Calculated properties

## isolated Ru adatom on W(110) with 25% Si in the top layer
r²SCAN+rVV10 results
remark: the added element's arrangement is assumed
energy change on exchange with a surface atom: -0.606 eV

## t-HfO₂:Fe (P42/nmc) with 6.25% Fe on the cation sublattice and 1.56% charge-compensating V_O on the O sublattice, stress-free, Hf₃₀Fe₂O₆₃ SQS supercell, one configuration
r²SCAN+rVV10 results
remark: the tetragonal cell is distorted, and is tetragonal only on average
mean Bader charge of Fe: 1.83 e
mean Bader charge of Hf: 2.73 e
mean Bader charge of O: -1.36 e

## N₂OSi₂ in Cmc2₁, point defect V_N, charge +2, spin 1/2, about C1 symmetry, nucleus: Si with 1 O at 1.59 Å and 2 N at 1.69 to 1.70 Å, with the most spin
r²SCAN on HSE06 geometries results
remark: this charge is never the stable one
net spin on the atom (in its Voronoi cell): 0.352 electrons

## CoSi₂, A-type step on the (111) surface, fluorite structure, unreconstructed, full Si-Co-Si trilayer termination, single-layer step on vicinal (223), terrace width 15.2 Å, most stable edge in PBEsol at midpoint chemical potentials, lowest-coordinated edge atom 5-fold Si, 1 excess Si per period relative to bulk and terraces
r²SCAN+rVV10 on rescaled PBEsol geometries results
remark: such dipoles came out smaller than the few measured ones
step dipole moment per period (positive if it lowers the work function): 0.298 D

## CCCC* → CCC* + C* on Ir(111)
r²SCAN+rVV10//rev-vdW-DF2 results
remark: the same calculation in rev-vdW-DF2 missed its lab check
activation barrier from the adsorbed reactant: 1.05 eV

## amorphous indium gallium zinc oxide with an atomic ratio of In:Ga:Zn = 1:4:1, In atom (bonded to 5 O at 2.04 to 2.22 Å), undefected host, quenched structure no. 2
LAK on r²SCAN geometries results
remark: such values missed their lab check, which had only other elements; a learned potential made the glass
quadrupole coupling C_Q of ¹¹⁵In: -258 MHz

## amorphous SiO₂ with 4.1 OH groups/nm², Hf atom (bonded to 4 N, and to O of the surface) of intact adsorbed Hf(NEtMe)4, adsorbed at an areal density of 0.69/nm²
r²SCAN ΔSCF on r²SCAN+rVV10 geometries results
remark: not checked against measurements; one small patch, and a learned potential made the glass; the surface is metastable, as it has a lower form; at best metastable, as a reacted form is lower; less sure for a transition metal in a compound
core-level Hf 4f7/2 binding-energy shift (relative to Hf bonded to 4 N in gaseous Hf(NEtMe)4): 0.67 eV
initial-state part of the Hf 4f7/2 shift (relative to Hf bonded to 4 N in gaseous Hf(NEtMe)4): 1.25 eV
final-state (screening) part of the Hf 4f7/2 shift (relative to Hf bonded to 4 N in gaseous Hf(NEtMe)4): -0.58 eV

## amorphous SiO₂ with one OH group per six Si atoms (Si₃₆O₇₅H₆ model), reaction Si-OH + HCl → Si-Cl + H2O of one molecule with one Si-OH bond, for cleavage of one typical Si–O bond of length 1.62 Å, Si center bound to 4 O, departing O bound to 1 H and 1 Si, Si–O–H angle 115°
PBE0-D3(BJ) on r²SCAN+rVV10 geometries results
remark: the same calculation in r2SCAN+rVV10 missed its lab check on reaction energies; the glass is a bond-switching model
reaction energy (from the free gas and the empty glass, with the by-product removed to the gas, negative if favourable): 0.23 eV

## substitutional Al on the B site next to V_N in suspended monolayer h-BN
HSE06 results
remark: such sites, shapes and spins missed their lab check
distance from the Al atom to its nearest neighbour, N (charge -1): 1.83 Å
Bader charge of the Al atom (charge -1): 2.30 e

## dissociation of adsorbed CH₃CCCCH₃ into adsorbed CH₃CCCCH₂ and H on the Al/Rh-terminated RhAl(110) surface
harmonic transition-state theory on r²SCAN+rVV10//rev-vdW-DF2 results
remark: the same calculation in rev-vdW-DF2 missed its lab check on barriers
log10 of the forward rate constant in s⁻¹ (200 °C): 6.2
log10 of the forward rate constant in s⁻¹ (300 °C): 7.3
log10 of the forward rate constant in s⁻¹ (400 °C): 8.1
log10 of the backward rate constant in s⁻¹ (300 °C, per site at unit coverages): 4.5

## (2×2)-O/Ru(0001) (0.25 ML, hcp hollow), surface Ru atom (bonded to 9 Ru, and to O of the adsorbate; 1.2 Å below the adsorbate-free surface's top heavy atom) beside intact adsorbed MeSO3H, adsorbed at an areal density of 0.99/nm²
RPBE ΔSCF on r²SCAN+rVV10 geometries results
remark: its lab check passed, but had no case like this; at best metastable, as a reacted form is lower
core-level Ru 3d5/2 binding energy (from the Fermi level, calibrated to one measured line): 279.73 eV
core-level Ru 3d5/2 binding-energy shift (relative to the substrate's own line): -0.26 eV

## gas-phase dissociative electron attachment e⁻ + Ni(OH)(Me-amd) → Ni(Me-amd)⁻ (rearranged) + OH, Me-amd: N,N'-dimethylacetamidinato
B2GP-PLYP-D3(BJ)//ωB97X-D3(BJ) results
remark: not checked against measurements; lacks the spin-orbit correction
thermochemical threshold energy at 0 K: 3.05 eV